Within r2SCAN+rVV10 shifted to the HSE06 gap, CsAg$_{2}$I$_{3}$ (space group Pnma) is found to have a direct optical absorption onset E$_{onset}$ at 1 μm⁻¹ of 3.39 eV, a calculated E$_{onset}$ − E$_{g}$ of 0.04 eV, a direct optical absorption onset E$_{onset}$ at 10 μm⁻¹ of 4.07 eV, an optical absorption coefficient for vertical transitions at a wavelength of 589 nm of 0.00 per μm and an ideal solar cell efficiency for a 0.5 μm thick absorber with direct absorption only of 1.7 %.

Within r2SCAN+rVV10, Cu3O2Cl2 (space group P-1) is found to have a shortest Cu–O distance of 1.91 Å and a shortest Cu–Cl distance of 2.33 Å.